Simulation summary

Sc2PdAu in Fm-3m was studied in r²SCAN, for the best-conducting or the mean polarisation (remark: above a zero of ε1 at 2.34 eV that is too damped to count), where its energy of the lowest plasmon for the best-conducting or the mean polarisation equals 12.09 eV.
Li19Nb3Rh2Te5 in P4mm (wavelength: 633, thickness: 10) was studied in r²SCAN, for the best-conducting or the mean polarisation (remark: above a zero of ε1 at 1.98 eV that is too damped to count), where its energy of the lowest plasmon for the best-conducting or the mean polarisation equals 12.34 eV.
Within PBEsol, for the best-conducting or the mean polarisation, Al₂Pd₂Ba in P4/nmm, No. 129 (wavelength: 633, thickness: 10) is found to have an energy of the lowest plasmon for the best-conducting or the mean polarisation of 11.35 eV.
GaCa in Pm3̄m, No. 221 was studied in r²SCAN, for the best-conducting or the mean polarisation, where its energy of the lowest plasmon for the best-conducting or the mean polarisation equals 11.32 eV.
Within r²SCAN, for the best-conducting or the mean polarisation, BaGeSiH in P4/nmm, No. 129 (wavelength: 633, thickness: 10) is found to have an energy of the lowest plasmon for the best-conducting or the mean polarisation of 11.59 eV.
Within r²SCAN+rVV10, for the best-conducting or the mean polarisation, SnZrTe in P4/nmm, No. 129 (wavelength: 633, thickness: 10) is found to have an energy of the lowest plasmon for the best-conducting or the mean polarisation of 17.39 eV.
Within PBEsol, for the best-conducting or the mean polarisation, SnMgY₂ in Fm3̄m, No. 225 (wavelength: 633, thickness: 10) is found to have an energy of the lowest plasmon for the best-conducting or the mean polarisation of 12.69 eV.
Within r²SCAN+rVV10, for the best-conducting or the mean polarisation, SrSb₃ in Pm3̄m, No. 221 is found to have an energy of the lowest plasmon for the best-conducting or the mean polarisation of 14.51 eV.